DFT results

ZnSe (F-43m), P on Se's site at the intrinsic stacking fault on (111), charge -1 by PBEsol on r2SCAN geometries (remark: not checked against measurements) -> dopant segregation energy at the site closest to the fault plane, taken from the side of the polar fault with the lower dopant energy, negative values meaning segregation is favored 0.029 eV, dopant segregation energy at the most favorable site near the fault, taken from the side of the polar fault with the lower dopant energy, negative values meaning segregation is favored 0.007 eV
amorphous InZnO_x (In/Zn = 1/3), Zn atom (neighbours O at 1.79, 1.92 and 1.98 Å; nearest metal Zn at 2.58 Å; 2.53 Å from the defect) at an O vacancy (charge +2; the missing O was bonded to 4 Zn; nearest metals Zn at 2.4 Å, Zn at 2.5 Å, Zn at 2.5 Å, Zn at 2.6 Å and Zn at 2.8 Å) by LAK ΔSCF on r2SCAN geometries (remark: not checked against measurements; a learned potential made the glass; without the cell's charged background, about 0.2 eV higher per unit of positive charge) -> XPS chemical shift ΔEb of the Zn 2p level relative to its mean in the defect-free film 0.48 eV